Crystal & Space group & Method & Remark & me* [m0] \\
\hline
InSc3O6 & R-3 & r²SCAN & - & 1.00 \\
LaSe2Cl2 & C2/m & HSE06+D3(BJ) & doubtful & 0.43 \\
GaB2NP2 & P3m1 & PBEsol & - & 0.24 \\
CuNiC4N4 & Cmcm & r2SCAN+D3(BJ) & doubtful & 1.66 \\